Compound & System & Functional & Remark & 0 K thermochemical threshold energy [eV] \\
\hline
process TeO(OH)(g) + e⁻ → Te(OH)(g) + O⁺(g) + 2e⁻ & - & r²SCAN-D4//ωB97X-D3(BJ) & not checked against measurements & 17.72 \\
gas-phase dissociative electron attachment e⁻ + ZnMe(OSiMe3) → ZnMe + OSiMe3⁻ & - & ωB97M-V//ωB97X-D3(BJ) & not checked against measurements & 1.70 \\
the gas-phase dissociative ionization e⁻ + Mo(CO)4(PMe3) → Mo(CO)3(PMe3)⁺ + CO + 2 e⁻ & - & B2GP-PLYP-D3(BJ)//ωB97X-D3(BJ) & not checked against measurements & 8.97 \\
the gas-phase dissociative ionization e⁻ + PMe2(SMe) → PMe2⁺ + SMe + 2 e⁻ & - & r²SCAN-D4//ωB97X-D3(BJ) & not checked against measurements & 10.75 \\
the gas-phase dissociative ionization e⁻ + SiOCl(OH) → SiOCl + OH⁺ + 2 e⁻ & - & B2GP-PLYP-D3(BJ)//ωB97X-D3(BJ) & not checked against measurements & 18.13 \\
dissociative electron capture by gaseous CF3OCHF2 to form the CHF2O⁻ anion and neutral CF3 & parent molecule: difluoromethyl trifluoromethyl ether & PBE0-D3(BJ)//ωB97X-D3(BJ) & not checked against measurements & 0.67 \\
dissociative electron capture by gaseous GeCl3(OH) to form the GeCl3⁻ anion and neutral OH & - & ωB97M-V//ωB97X-D3(BJ) & not checked against measurements & 0.24 \\
the gas-phase dissociative ionization e⁻ + MoOCl(OtBu) → MoOCl⁺ + OtBu + 2 e⁻ & - & r²SCAN-D4//ωB97X-D3(BJ) & not checked against measurements & 12.55 \\
polar dissociation of an isolated GaH(AsH3) molecule to Ga(AsH3)⁺ and H⁻ by electron impact & - & PBE0-D3(BJ)//ωB97X-D3(BJ) & not checked against measurements & 7.54 \\
the gas-phase dissociative ionization e⁻ + MgI(NH2) → Mg(NH2) + I⁺ + 2 e⁻ & - & PBE0-D3(BJ)//ωB97X-D3(BJ) & not checked against measurements & 13.81 \\
gas-phase dissociative electron attachment e⁻ + GeMe(OMe) → GeMe + OCH3⁻ & - & CCSD(T)//ωB97X-D3(BJ) & not checked against measurements & 2.40 \\
process CrBr2(g) + e⁻ → CrBr(g) + Br⁺(g) + 2e⁻ & - & B2GP-PLYP-D3(BJ)//ωB97X-D3(BJ) & not checked against measurements & 14.78 \\
gas-phase dissociative ionization e⁻ + Ta(NEt)Cl3 → Ta(NEt)Cl2⁺ + Cl + 2 e⁻ & - & PBE0-D3(BJ)//ωB97X-D3(BJ) & not checked against measurements & 12.60 \\
the gas-phase ion-pair formation e⁻ + MoBr2(CO)3 → MoBr2(CO)2⁻ + CO⁺ + e⁻ & - & r²SCAN-D4//ωB97X-D3(BJ) & not checked against measurements; a ground state's spin is unsure & 12.06 \\
the gas-phase dissociative ionization e⁻ + CoO(OH) → CoO⁺ + OH + 2 e⁻ & - & CCSD(T)//ωB97X-D3(BJ) & not checked against measurements; some of this molecule's thresholds have a large triples correction & 12.66 \\
gas-phase dissociative electron attachment e⁻ + V(NEtMe) → V + NEtMe⁻ & - & PBE0-D3(BJ)//ωB97X-D3(BJ) & not checked against measurements; a ground state's spin is unsure & 2.78 \\
gas-phase dissociative electron attachment e⁻ + SnCl2(NHMe2) → SnCl(NHMe2) + Cl⁻ & - & PBE0-D3(BJ)//ωB97X-D3(BJ) & not checked against measurements & 0.62 \\
the gas-phase dissociative ionization e⁻ + TiF4(CO) → TiF4⁺ + CO + 2 e⁻ & - & PBE0-D3(BJ)//ωB97X-D3(BJ) & not checked against measurements & 14.44 \\
gas-phase ion-pair formation e⁻ + nPr → C2H5⁺ + CH2⁻ + e⁻ & parent molecule: propyl radical & r²SCAN-D4//ωB97X-D3(BJ) & not checked against measurements & 11.69 \\
reaction Al(O)H(g) + e⁻ → AlO(g) + H⁻(g) & - & CCSD(T)//ωB97X-D3(BJ) & not checked against measurements & 2.44 \\
the gas-phase dissociative ionization e⁻ + IrCl2Br2 → IrClBr2 + Cl⁺ + 2 e⁻ & - & B2GP-PLYP-D3(BJ)//ωB97X-D3(BJ) & not checked against measurements; a ground state's spin is unsure & 15.24 \\
the gas-phase dissociative electron attachment e⁻ + Hf(SiMe3)Cl3 → HfCl3⁻ + SiMe3 & - & r²SCAN-D4//ωB97X-D3(BJ) & not checked against measurements & 1.42 \\
electron ionization of gaseous SrI with loss of a neutral iodine atom to leave Sr⁺ + 2e⁻ & - & r²SCAN-D4//ωB97X-D3(BJ) & not checked against measurements; the neutral has a lower form & 8.66 \\
gas-phase dissociative ionization e⁻ + TaF5(thf) → TaF4(thf)⁺ + F + 2 e⁻ & thf: tetrahydrofuran & r²SCAN-D4//ωB97X-D3(BJ) & not checked against measurements & 12.31 \\
the gas-phase ion-pair formation e⁻ + GeFI2 → GeFI⁺ + I⁻ + e⁻ & - & CCSD(T)//ωB97X-D3(BJ) & not checked against measurements & 7.21 \\
gas-phase dissociative ionization e⁻ + ScCl2(OEt) → ScCl2 + OEt⁺ (rearranged) + 2 e⁻ & - & ωB97M-V//ωB97X-D3(BJ) & not checked against measurements; unsure, as CCSD(T) disagrees & 11.24 \\
the gas-phase dissociative ionization e⁻ + 4-MeC6H4NH2 → C7H8N⁺ (SMILES Cc1ccc([NH])cc1) + H + 2 e⁻ & parent molecule: 4-methylaniline & B2GP-PLYP-D3(BJ)//ωB97X-D3(BJ) & this method's mean absolute error is over its lab check's limit & 11.32 \\
polar dissociation of an isolated RhOF2 molecule to RhF2⁺ and O⁻ by electron impact & - & PBE0-D3(BJ)//ωB97X-D3(BJ) & not checked against measurements & 12.34 \\
gas-phase dissociative ionization e⁻ + SiBr(NMe2)2 → Si(NMe2)2 + Br⁺ + 2 e⁻ & - & r²SCAN-D4//ωB97X-D3(BJ) & not checked against measurements & 14.34 \\
the gas-phase dissociative ionization e⁻ + CH2Br → CHBr + H⁺ + 2 e⁻ & - & PBE0-D3(BJ)//ωB97X-D3(BJ) & not checked against measurements; a ground state's spin is unsure & 18.15 \\
gas-phase dissociative ionization e⁻ + Si(OtBu)2 → Si(OtBu)⁺ + OtBu + 2 e⁻ & - & ωB97M-V//ωB97X-D3(BJ) & not checked against measurements & 10.53 \\
gas-phase dissociative electron attachment e⁻ + SbH2(SiMe3) → SbH2 + SiMe3⁻ & - & CCSD(T)//ωB97X-D3(BJ) & not checked against measurements & 1.66 \\